Computed values

formula & system & theory & remark & adsorption energy of the reacted state relative to the gas-phase molecule (negative if exothermic) [eV] \\
\hline
EtSH adsorbed on bare Si(111), with adatoms and rest atoms (2×2) & coverage 0.65 per nm², reacted: split into C2H5S (on Si) and H (on Si), 1 S-H bond opened & r²SCAN+rVV10 & this method missed its lab check; other products may be lower & -2.50 \\
HCOOH on bare h-La2O3(0001) & coverage 0.83 per nm², reacted: split into CHO2 (on La) and H (on O), 1 O-H bond opened & rev-vdW-DF2//r²SCAN+rVV10 & other products may be lower & -1.67 \\
acetic acid adsorbed on bare amorphous Al2O3 & coverage 0.90 per nm², reacted: split into C2H3O2 (on Al) and H (on O), 1 O-H bond opened & RPBE-D3//r²SCAN+rVV10 & not checked against measurements; one small patch, and a learned potential made the glass; other products may be lower & -2.11 \\
acetylacetone (enol) adsorbed on GaN(0001), with H on three in four of the top Ga atoms & coverage 0.95 per nm², reacted: C5H9O2 (with H from the surface, on Ga) & RPBE-D3//r²SCAN+rVV10 & not checked against measurements; the slab has an unscreened polarization field; other products may be lower & -1.60 \\